Crystal; Space group; Case; Theory; Result
Co₂Al₉ intermetallic; P2₁/c; -; DFT (r2SCAN); volume per atom 14.7 Å^3/atom
ZrNbWO6(AsO4); P2; carriers: holes; HSE06 with spin-orbit coupling where it matters, averaged at 300 K, over all directions; average hole effective mass (HSE06) 0.61 m_e